{"compound": "O vacancy near the SiO2 interface on the polar faces of 4H-SiC (model 3)", "system": "3.2 Å into the amorphous SiO2 from interface 1, the Si face (0001) of 4H-SiC against SiO2, site bonded to 2 Si", "method": "TASK", "remark": "one site in one model; a metastable level in HSE06; the same calculation in HSE06 missed its lab check", "transition level above valence band of 4H-SiC (+2/+1) [eV]": 0.35}